crystal, symmetry, system, functional, remark, result
ZrFeCo4, F-43m, -, PBEsol+DMFT, -, theoretical band gap E_g 0.00 eV
LaAu2AgAl2, P-3m1, "(10-10) surface, 11.5 Å film", DFT (LDA), -, theoretical band gap E_g 0.00 eV
Ce2Fe12P7, P-6, -, DFT (LDA), -, density of states within about 0.4 eV of the Fermi energy 0.947 states/eV per atom
Sc2Ti2CBi2, -, "(001)-oriented film, ~15 Å thick, indexed on the ordered crystal's axes", DFT-PBEsol, -, theoretical band gap E_g 0.00 eV
Ni4Pd, #12, "(100)-oriented surface, 10.8 Å slab", rMS-RPBEl, doubtful: it includes the strain energy of another functional's geometry, specific surface energy 1.96 J/m²
Ru3Ta, #194, "Va(Ta)⁰, 24-atom host supercell", r²SCAN+SOC, -, density of states within about 0.4 eV of the Fermi energy 1.087 states/eV per atom
WHfS4, #4, "(100)-oriented surface, 11.3 Å slab", DFT-PBEsol, -, nearest-neighbor distance averaged over all atoms 2.413 angstrom; film thickness (nucleus to nucleus) 10.97 angstrom; smallest interatomic separation 2.278 angstrom
Ba2SiO2S2, P21/m, "(010) surface, 9.1 Å film", DFT-HSE06, -, IP 6.13 eV
Cu2Ni7, #189, -, DFT-r2SCAN, -, mean atomic volume 10.8 A^3/atom
Ti2Cr2C3N, R-3m, "(11-20) surface, 5.9 Å film", HISS, -, density of states within about 0.2 eV of the Fermi energy 0.249 states/eV per atom
ZnPtHfMg, #216, "Hf(Mg)⁰, vs. pure elements, 32 atoms/cell", DFT-PBEsol, -, E_f 0.19 eV
Ag2GeSTe2, #8, "Mg(Ag), 1/12 substitution", DFT-r2SCAN, -, cell parameter a 7.361 angstrom; cell parameter along the b axis 13.11 angstrom; c 6.997 angstrom; average bond length at the dopant site (4 nearest neighbors) 2.729 angstrom; lattice volume change on a per-atom basis 0.601 %